According to r2SCAN, tetragonal magnesium platinum copper silicide Mg$_2$Pt$_4$CuSi$_3$ [P$\bar{4}$m2, no. 115] has an average Bader charge of Mg of 1.65 e, an average Bader charge of Pt of -1.63 e, an average Bader charge of Cu of 0.13 e and an average Bader charge of Si of 1.03 e.
At the r2SCAN+rVV10 level, monoclinic Ga(NH$_3$)$_2$Cl$_3$ [C2/m, no. 12] shows a splitting of the top two valence bands of 0.46 eV.
According to r2SCAN+U+rVV10, orthorhombic Cu(NH$_3$)$_2$Cl$_2$ [Cmcm, no. 63] has a magnetization M of 0.0 μ_B/atom.
According to r2SCAN, tetragonal intermetallic La$_2$Ni$_3$PtGa$_4$ [P$\bar{4}$m2, no. 115] has a La 5d PDOS at E$_F$ (states/eV/La atom) of 0.81, a La 4f PDOS at E$_F$ (states/eV/La atom) of 0.091, a Ni 3d PDOS at E$_F$ (states/eV/Ni atom) of 0.54, a Pt 5d PDOS at E$_F$ (states/eV/Pt atom) of 0.26, a Ga 4s PDOS at E$_F$ (states/eV/Ga atom) of 0.051 and a Ga 4p PDOS at E$_F$ (states/eV/Ga atom) of 0.58.
According to r2SCAN+rVV10, orthorhombic Ge$_4$Te$_9$ [Pca2$_1$, no. 29] has a mean Ge Bader volume of 19.7 Å^3 and a mean Te Bader volume of 43.0 Å^3.
According to r2SCAN, tetragonal intermetallic NiPdSn$_4$ [P4/mmm, no. 123] has a V$_{zz}$ at the Ni nucleus of -0.60 ×10²¹ V/m², a Ni-site field-gradient asymmetry parameter of 0.00, a size of the Ni NMR quadrupolar coupling C$_Q$ of 2.36 MHz, a maximum nickel nuclear quadrupole resonance (NQR) frequency of 1.18 MHz, a V$_{zz}$ at the Pd nucleus of 0.71 ×10²¹ V/m² and a Pd-site field-gradient asymmetry parameter of 0.00.
According to r2SCAN, triclinic Tl(NO$_3$)$_2$ [P1, no. 1] has an elastic stiffness constant C$_{24}$ of 0.4 GPa, an elastic stiffness constant C$_{25}$ of 1.3 GPa, an elastic stiffness constant C$_{26}$ of -1.2 GPa, an elastic stiffness constant C$_{34}$ of -4.2 GPa, an elastic stiffness constant C$_{35}$ of -1.6 GPa and an elastic stiffness constant C$_{36}$ of 0.7 GPa.
According to r2SCAN, Sr3Ru4Ge4 [I-43m] has an unscreened plasma frequency of 1.92 eV, an RMS Fermi velocity of 2.90 ×10⁵ m/s and a resistivity–mean free path product (ρλ) of 39.8 ×10⁻¹⁶ Ω m².
According to r2SCAN+rVV10 shifted to the HSE06 gap, CsRbCuAs [P21/m] has a refractive index n at 26° from [100] (λ = 589 nm) of 2.57, an index of refraction at 589 nm for light polarized 46° from the c-axis of 2.90 and a refractive index along the b axis at 589 nm of 3.26.
According to HSE06, monoclinic C$_{13}$H$_{12}$N$_2$O$_4$ [P2$_1$, no. 4] has a computed smallest valence-to-conduction band separation at the same k-point of 3.86 eV and a computed SOC-corrected band gap of 3.84 eV.
According to r2SCAN, tetragonal intermetallic Mg$_2$PdSn [P4/mmm, no. 123] has an average Bader charge of Mg of 1.56 e, an average Bader charge of Pd of -2.01 e and an average Bader charge of Sn of -1.11 e.
At the r2SCAN level, orthorhombic scandium rhodium germanide ScRhGe [Pnma, no. 62] shows a Sc 3d PDOS at E$_F$ (states/eV/Sc atom) of 0.45, a Rh 4d PDOS at E$_F$ (states/eV/Rh atom) of 0.28, a Ge 4s PDOS at E$_F$ (states/eV/Ge atom) of 0.016 and a Ge 4p PDOS at E$_F$ (states/eV/Ge atom) of 0.22.
At the r2SCAN+rVV10 level, orthorhombic ordered Bi$_2$Se$_{1.5}$S$_{1.5}$ [Pmc2$_1$, no. 26] shows a mean Bi Bader volume of 23.6 Å^3, a mean Se Bader volume of 29.8 Å^3 and a mean S Bader volume of 27.4 Å^3.
According to r2SCAN, tetragonal intermetallic Pd$_7$Al$_2$Sn [I4/mmm, no. 139] has an elastic stiffness constant C$_{11}$ of 202 GPa, an elastic stiffness constant C$_{12}$ of 130 GPa, an elastic stiffness constant C$_{13}$ of 122 GPa, an elastic stiffness constant C$_{33}$ of 211 GPa, an elastic stiffness constant C$_{44}$ of 43.9 GPa and an elastic stiffness constant C$_{66}$ of 68.8 GPa.
According to r2SCAN, Pd8Zn2Bi [C2/m] has an average Bader charge of Pd of -0.22 e, an average Bader charge of Zn of 0.54 e and an average Bader charge of Bi of 0.65 e.
According to r2SCAN+U, LaFeGe2O7 [P21/c] has a modulus of rigidity (G) of 54.2 GPa, a Young modulus of 143 GPa, a Poisson's ratio of 0.32, a density of 5.26 g/cm3, a bulk modulus −V(∂P/∂V) of 133 GPa and a universal anisotropy index (5G_V/G$_R$ + K$_V$/K$_R$ − 6) of 0.66.